When a surface Ir atom (bonded to 9 Ir, and to W of the adsorbate; level with the adsorbate-free surface's top heavy atom; one of 3 alike) beside the adsorbed product of the step W(CO)5* → W(CO)4* + CO* (earlier: W(CO)6 dissociates at its bond to CO) on adsorbate-free Ir (111) facet (at a coverage of 0.98/nm²) is calculated with RPBE ΔSCF on r2SCAN+rVV10 geometries (remark: its lab check passed, but had no case like this; the product may have lower forms), the Ir 4f7/2 BE (vs. EF, one-point calibration to experiment) is 60.49 eV and the Ir 4f7/2 BE shift from the substrate signal is -0.32 eV.